When a free-standing (112) film of 8 cation layers cut from tetragonal (P42/nmc) Hf0.5Zr0.5O2 (indexed on a 3.6 × 3.6 × 5.2 Å cell, Hf and Zr in alternate planes, with 5 H2O taken up on each face per 37 Å² cell) is calculated with r2SCAN on r2SCAN+rVV10 geometries (remark: the same calculation in r2SCAN+rVV10 missed its lab check; it may have no barrier to the lower form; rough, as the bare film leaves this phase; only metastable), the average adsorption energy E_ads per H2O molecule, referenced to the clean slab (negative if favourable) is -1.075 eV. We ran r2SCAN on r2SCAN+rVV10 geometries on an isolated slab with 6 metal-atom layers built from bulk antipolar Pbca HfO2 in the (010) orientation (HF adsorbed on both surfaces at 2 per 50 Å² each, indexed to lattice parameters 10.0, 5.2 and 5.0 Å) (remark: not checked against measurements; the bare film is only metastable) and found that its average adsorption energy E_ads per HF molecule, referenced to the clean slab (negative if favourable) is -2.844 eV. When a free-standing (011) film of 8 cation layers cut from polar orthorhombic (Pca21) ZrO2 (polar axis c, with 2 × (F⁻ added on the positive face and O replaced by F on the negative face) per 38 Å² cell) is calculated with r2SCAN+rVV10 (remark: not checked against measurements; includes the effect of the field from its faces' net charge; the bare film is only metastable; it may have no barrier to the lower form; only metastable), the reaction energy per pair of surface charges added to the bare film, consuming HF and releasing H2O (negative = favorable) is -2.810 eV.